compound, space group, system, method, energy of substitution [eV]
monoclinic Al1 In2 N2 P1, Pm, "As(P) (next to 4 In), site fraction 1/4", DFT (PBEsol), 0.50